## gas-phase formation of SiI4 and CH3OH from SiI3OCH3 and HI by protonolysis
transition-state theory with Eckart tunneling on ωB97M-V//ωB97X-D3(BJ) results
remark: this method missed its lab check on rates
log10 of the bimolecular rate constant in cm³/(molecule·s) at 100 °C (high-pressure limit): -29.0
log10 of the bimolecular rate constant in cm³/(molecule·s) at 200 °C (high-pressure limit): -25.9
log10 of the bimolecular rate constant in cm³/(molecule·s) at 300 °C (high-pressure limit): -23.9
log10 of the bimolecular rate constant in cm³/(molecule·s) at 400 °C (high-pressure limit): -22.4

## α-quartz SiO2(0001) with 9.7 geminal silanols per nm² after substituting Cl for 9.7 OH per nm², one impact of a neutral 50 eV Ar atom, 0° incidence (along the normal), aimed 0.1 Å from the top Si atom, passing an Cl 1.5 Å above the top at 1.31 Å and an Si at the top at 0.10 Å, slab temperature 0 K, depths from the uppermost host atom, positive into the slab
r2SCAN molecular dynamics results
remark: one trajectory, not a mean
Ek(projectile) at t = 0.8 fs: 50.00 eV
Ek(projectile) at t = 5 fs: 49.89 eV
Ek(projectile) at t = 9.2 fs: 49.02 eV
Ek(projectile) at t = 13.4 fs: 44.85 eV
Ek(projectile) at t = 17.8 fs: 35.50 eV
Ek(projectile) at t = 23.7 fs: 26.29 eV